Computed values

| formula | symmetry | case | functional | remark | result |
|---|---|---|---|---|---|
| MgSn2O3 | Pnma | Al on Mg's site, in the growth that favours it most | r2SCAN with HSE06 band edges | further charges may be stable | ΔH_f (E_F = E_VBM + E_g/2) 0.87 eV |
| Ba3InSe4Br | I4/mcm | Br antisite on the Se site (Br_{Se}) | r2SCAN+rVV10 with HSE06 band edges | - | number of unpaired electrons (q = +1) 0.00; number of unpaired electrons (q = 0) 1; number of unpaired electrons (q = -1) 0.00 |
| V5Ge3 | I4/mcm | Ge and V on each other's sites, charge: 0 | r2SCAN | - | swap energy ΔE_swap for two nearby atoms 2.88 eV |
| Nb3P | I-4 | (110) slab, terminated by Nb over Nb, Nb and P | r2SCAN | - | surface energy per unit area 2.07 J/m2 |
| MnNb3O6 | C2/m | - | r2SCAN+U | - | energy above the ground-state hull 21 meV/atom; density 6.03 g cm⁻³ |
| Sn4Te5 | P-3m1 | (0001) slab, terminated by Te over Sn | r2SCAN+rVV10 | - | surface energy per unit area 0.17 J/m2 |
| indium gallium zinc oxide | P2/m | Ti_{i} migration, ordered crystalline, +4 charge state | r2SCAN | In r2SCAN a form with the displaced host atom further from the guest, or the host further rearranged, lies up to 0.9 eV below the lowest compact form | migration barrier along [0 1 0] 1.70 eV; upper limit of the migration energy within the (0 0 1) plane 2.40 eV; upper-bound migration barrier for 3D percolation 2.80 eV |
| CoNi7Si8 | P-1 | neutral Si-site vacancy (V_{Si}), site 2i at 0.32 0.24 0.88, Si-rich | r2SCAN | - | E_f 1.92 eV |
| RbGaCr2O8 | C2/m | P at the Cr position (P_{Cr}) | r2SCAN with HSE06 band edges | - | luminescence band width at 300 K for capture of an electron by the defect with charge 0 0.64 eV |
| KCu2NbSe4 | Ama2 | Se vacancy, site 4b at 0.25 0.29 0.49 | r2SCAN+rVV10 with HSE06 band edges | further charges may be stable | zero-phonon line for electron capture in charge state +1 1.31 eV; Franck–Condon relaxation energy on electron trapping by the +1 charge state 0.58 eV; mean phonon energy of the q → q − 1 electron-capture transition with q = +1 9 meV; lower bound to the Huang-Rhys S factor for electron capture at a centre in charge state +1 61.7; classical barrier for electron capture by multiphonon emission at a center of charge +1 0.23 eV; free-to-bound emission peak (radiative electron capture, initial q = +1) 0.73 eV |
| GdAl2Si2 | P-3m1 | - | r2SCAN | - | magnetization M 1.44 μ_B/atom |
| monoclinic hafnium dioxide | - | N at the O position next to Ta at the Hf position (N_{O}–Ta_{Hf}) | HSE06 | N_O–Ta_Hf(+6) has rearranged away from the named sites; N_O–Ta_Hf(+6) may not be converged | net spin moment at charge +6 0 μB |